Computed values

| crystal | space group | case | functional | remark | result |
|---|---|---|---|---|---|
| monoclinic ZrO2 | - | pair made of substitutional Cl on the O site and interstitial H, charge -1, spin 1/2, on the O site with 3 Zr at a mean 2.09 Å, about C1 symmetry, nucleus: Zr with 7 O at 2.05 to 2.28 Å, 3.17 Å from the atom with the most spin | hybrid DFT (HSE06) | - | net unpaired spin inside the atomic Voronoi polyhedron 0.118 electrons; s contribution to the site's PAW-sphere spin magnetisation 0.007 electrons; d-projected spin magnetization within the atom's PAW sphere 0.083 electrons; f-projected spin magnetization within the atom's PAW sphere 0.001 electrons |
| ordered Hf0.5Zr0.5O2 | Pc, no. 7 | pair made of substitutional Sc on the Hf site and interstitial H, polar orthorhombic phase, Hf and Zr in alternate (001) planes, charge -1, spin 1/2, about C1 symmetry, nucleus: Zr with 7 O at 2.04 to 2.29 Å, 3.55 Å from the atom with the most spin | r²SCAN on HSE06 geometries | this charge is never the stable one | net unpaired spin inside the atomic Voronoi polyhedron 0.009 electrons |
| C | Fd-3m | Mo on C's site, charge +1, spin 1/2, about C2v symmetry, nucleus: C with 3 C at 1.50 to 1.52 Å and 1 Mo at 1.85 Å, 1.85 Å from the atom with the most spin, mean of 2 alike | r²SCAN on HSE06 geometries | - | net unpaired spin inside the atomic Voronoi polyhedron 0.017 electrons |
| 4H-SiC | - | pair made of substitutional P on the C site and substitutional vanadium on the Si site, 4H polytype, charge 0, spin 1, on the quasi-cubic site of C and the quasi-cubic site of Si, about C3v symmetry, nucleus: Si with 4 C at 1.84 to 1.90 Å, 3.17 Å from the atom with the most spin, mean of 6 alike | PBEsol on HSE06 geometries | - | net unpaired spin inside the atomic Voronoi polyhedron 0.009 electrons |
| monoclinic HfO2 | P21/c, no. 14 | substitutional Bi on the Hf site, charge 0, spin 1/2, about C1 symmetry, nucleus: Bi with 7 O at 2.12 to 2.41 Å, part of the defect and with the most spin | DD-PBE0 on HSE06 geometries | this charge is never the stable one | net unpaired spin inside the atomic Voronoi polyhedron 0.236 electrons |
| diamond cubic Si | Fd-3m, no. 227 | pair made of Au at a substitutional site and In at a substitutional site, charge -1, spin 1/2, about Cs symmetry, nucleus: Si with 3 Si at 2.32 to 2.36 Å and 1 Au at 2.38 Å, with the most spin, mean of 2 alike | hybrid DFT (HSE06) | - | net unpaired spin inside the atomic Voronoi polyhedron 0.186 electrons; s contribution to the site's PAW-sphere spin magnetisation 0.012 electrons; p contribution to the site's PAW-sphere spin magnetisation 0.070 electrons; d-projected spin magnetization within the atom's PAW sphere 0.001 electrons |
| diamond-cubic Ge | - | pair made of a monovacancy and interstitial H, at the measured lattice, charge -2, spin 1/2, about Cs symmetry, nucleus: Ge with 4 Ge at 2.46 to 2.54 Å, 2.54 Å from the atom with the most spin, mean of 2 alike | PBEsol on HSE06 geometries | probably depends on the cell's size; sensitive to the k-mesh | net unpaired spin inside the atomic Voronoi polyhedron 0.051 electrons |
| hexagonal La2O3 | P-3m1 | N on O's site next to Sr on La's site, charge +3, spin 1/2, on the O site with 4 La at a mean 2.39 Å, about C1 symmetry, nucleus: La with 7 O at 2.34 to 2.78 Å, 3.78 Å from the atom with the most spin, mean of 2 alike | r²SCAN on HSE06 geometries | - | net unpaired spin inside the atomic Voronoi polyhedron 0.005 electrons |
| bixbyite In2O3 | - | substitutional Ag on the In site, charge -1, spin 1/2, on the In site with 6 O at a mean 2.19 Å, about C2 symmetry, nucleus: In with 6 O at 2.14 to 2.24 Å, 3.77 Å from the atom with the most spin, mean of 2 alike | PBEsol on HSE06 geometries | - | net unpaired spin inside the atomic Voronoi polyhedron 0.002 electrons |
| tetragonal HfSiO4 | I41/amd, no. 141 | pair made of substitutional P on the Si site and substitutional Ti on the Hf site, charge -3, spin 1, about C1 symmetry, nucleus: Hf with 8 O at 2.11 to 2.35 Å, 3.55 Å from the atom with the most spin | r²SCAN on HSE06 geometries | - | net unpaired spin inside the atomic Voronoi polyhedron 0.008 electrons |
| zircon-type ZrSiO4 | - | pair made of substitutional P on the Si site and substitutional P on the Si site, charge +1, spin 1/2, about Cs symmetry, nucleus: P with 4 O at 1.53 to 1.55 Å, part of the defect, 3.02 Å from the atom with the most spin | hybrid DFT (HSE06) | this charge is never the stable one | net unpaired spin inside the atomic Voronoi polyhedron 0.000 electrons |
| alpha-Al2O3 | R-3c, no. 167 | pair made of substitutional Mg on the Al site and interstitial Cu, charge -1, spin 1/2, about C3 symmetry, nucleus: Cu with 2 Al at 2.12 to 2.35 Å and 6 O at 2.14 to 2.18 Å, part of the defect, 2.12 Å from the atom with the most spin | DD-PBE0 on HSE06 geometries | this charge is never the stable one | net unpaired spin inside the atomic Voronoi polyhedron 0.225 electrons |
| cubic Y2O3 | Ia-3, no. 206 | pair made of substitutional F on the O site and substitutional Hf on the Y site, charge -2, spin 1, on the Y site with 6 O at a mean 2.28 Å, about C1 symmetry, nucleus: Y with 6 O at 2.24 to 2.39 Å, 3.79 Å from the atom with the most spin | hybrid DFT (HSE06) | - | net unpaired spin inside the atomic Voronoi polyhedron 0.137 electrons; s contribution to the site's PAW-sphere spin magnetisation 0.005 electrons; p contribution to the site's PAW-sphere spin magnetisation 0.022 electrons; d-projected spin magnetization within the atom's PAW sphere 0.062 electrons; f-projected spin magnetization within the atom's PAW sphere 0.005 electrons |
| cubic GaAs | - | substitutional Os on the Ga site, charge 0, spin 1/2, about C3v symmetry, nucleus: As with 4 Ga at 2.45 Å, 6.12 Å from the atom with the most spin, mean of 3 alike | hybrid DFT (HSE06) | sensitive to the k-mesh | net unpaired spin inside the atomic Voronoi polyhedron 0.009 electrons; s contribution to the site's PAW-sphere spin magnetisation 0.002 electrons; p contribution to the site's PAW-sphere spin magnetisation 0.003 electrons |
| wurtzite AlN | P63mc, no. 186 | pair made of substitutional Sc on the Al site and the N vacancy, charge 0, spin 1/2, about Cs symmetry, nucleus: Al with 3 N at 1.89 to 1.92 Å, 2.99 Å from the atom with the most spin, mean of 2 alike | hybrid DFT (HSE06) | - | net unpaired spin inside the atomic Voronoi polyhedron 0.161 electrons; s contribution to the site's PAW-sphere spin magnetisation 0.021 electrons; p contribution to the site's PAW-sphere spin magnetisation 0.034 electrons; d-projected spin magnetization within the atom's PAW sphere 0.006 electrons |
| zinc-blende GaP | - | substitutional Zr on the Ga site, charge -1, spin 1, about Td symmetry, nucleus: Ga with 4 P at 2.36 Å, 6.69 Å from the atom with the most spin, mean of 12 alike | PBEsol on HSE06 geometries | a mean over unlike nuclei or directions | net unpaired spin inside the atomic Voronoi polyhedron 0.002 electrons |
| beta-Si3N4 | P63/m, no. 176 | pair made of substitutional B on the Si site and Si on the N site, charge +1, spin 1/2, on the N site with 3 Si at a mean 1.73 Å, about C1 symmetry, nucleus: Si with 3 N at 1.70 to 1.73 Å and 1 Si at 2.21 Å, 2.21 Å from the atom with the most spin | PBEsol on HSE06 geometries | - | net unpaired spin inside the atomic Voronoi polyhedron 0.026 electrons |
| wurtzite GaN | P63mc, no. 186 | interstitial Ir, charge 0, spin 1/2, about Cs symmetry, nucleus: Ir with 3 N at 1.99 to 2.44 Å and 5 Ga at 2.21 to 2.58 Å, part of the defect and with the most spin | PBEsol on HSE06 geometries | - | net unpaired spin inside the atomic Voronoi polyhedron 0.434 electrons |
| monoclinic InGaZnO4 | P2/m, no. 10 | substitutional Rh on the Ga site, Ga and Zn ordered in rows, charge -1, spin 1/2, about Cs symmetry, nucleus: Rh with 5 O at 2.07 to 2.25 Å, part of the defect and with the most spin | DD-PBE0 on HSE06 geometries | - | net unpaired spin inside the atomic Voronoi polyhedron 0.811 electrons |